According to DFT (PBEsol), orthorhombic ordered In0.25Al0.75P0.5As0.5 (#24) has a ρ_calc of 3.713 g/cm^3, a mean nearest-neighbour (NN) spacing of 2.421 Å, an a of 5.670 Å, a b of 5.672 Å and a unit-cell parameter c of 22.67 Å.
According to PBE+D3(BJ), monoclinic In3Se2S (#8) has an a of 20.07 Å, a b of 3.985 Å, a unit-cell parameter c of 9.469 Å, a ρ_calc of 5.216 g/cm^3, a mean nearest-neighbour (NN) spacing of 2.599 Å and an interaxial angle β in the conventional cell of 116.0 degrees.
According to DFT (PBEsol), tetragonal hafnium germanate (HfGeO4) (#125) has a ρ_calc of 8.554 g/cm^3, a mean nearest-neighbour (NN) spacing of 1.869 Å, an a of 5.098 Å, a unit-cell parameter c of 4.708 Å and a mean distance between the hafnium site and the 6 closest atoms of 2.188 Å.
At the DFT (PBEsol) level, tetragonal Co2ZrPt2 (#139) shows a total magnetic moment per atom of 0.6 μB per atom.